Simulation summary

DFT-PBEsol run on Hg2Mg4S3Se3 (space group P3m1) finished: elastic Debye temperature = 211.6 K
PET-OMAD-S+D3(BJ) (machine-learned potential) run on YInCu2O4 (space group P-3m1), 1 + 1 superlattice finished: elastic Debye temperature = 323.8 K
hybrid DFT (HSE06) run on HfMo3 (space group P4/mmm) finished: elastic Debye temperature = 308.8 K
PET-OMat-S (machine-learned potential) run on Hg3ZnSTe3 (space group Amm2) finished: elastic Debye temperature = 149.3 K
DFT (r2SCAN) run on HfZr3N4 (space group Pmmm) finished: elastic Debye temperature = 621.8 K
DFT-PBEsol run on Ga2AlN2P (space group Imm2) finished: elastic Debye temperature = 575.5 K
DFT-PBEsol run on VPd2Ni (space group P4/mmm) finished: elastic Debye temperature = 420.8 K
DFT-PBEsol run on KLiCdS2 (space group P3m1) finished: elastic Debye temperature = 295.1 K
DFT-PBEsol run on Pb3PO4F3 (space group P1) finished: elastic Debye temperature = 160.4 K
DFT-PBEsol run on CaAlAsO (space group P63mc) finished: elastic Debye temperature = 433.9 K
DFT-PBEsol run on RbNaPH (space group P3m1) finished: elastic Debye temperature = 236.4 K
DFT-PBEsol run on VPd2Au (space group P4/mmm) finished: elastic Debye temperature = 308.9 K
DFT-PBEsol run on Cd2SnSiP4 (space group I-4) finished: elastic Debye temperature = 323.3 K
hybrid DFT (HSE06) run on Zr2InB2 (space group Cmmm) finished: elastic Debye temperature = 475.1 K
DFT-PBEsol run on Ca4PSbO (space group I4mm) finished: elastic Debye temperature = 390.2 K
DFT-PBEsol run on CaSnTeO6 (space group P312) finished: elastic Debye temperature = 434.7 K
DFT (LDA) run on Sc2Se2Te (space group Immm) finished: elastic Debye temperature = 294.4 K
DFT-PBEsol run on ZrTaRu2 (space group Fm-3m) finished: elastic Debye temperature = 278.4 K
DFT-PBEsol run on In2Al4N5P (space group P3m1) finished: elastic Debye temperature = 502.1 K
DFT-PBEsol run on Sr3As2 (strontium arsenide) (space group P-3m1) finished: elastic Debye temperature = 209.9 K
PET-OMAD-S (machine-learned potential) run on WAlS4 (space group P2_1/c) finished: elastic Debye temperature = 384.4 K
DFT-PBEsol run on Ca2H2O2ClBr (space group P3m1) finished: elastic Debye temperature = 343.6 K
DFT-PBEsol run on In5As2Sb3 (space group Imm2) finished: elastic Debye temperature = 209.2 K
DFT-PBEsol run on KNaZn2P2 (space group P-3m1) finished: elastic Debye temperature = 359.9 K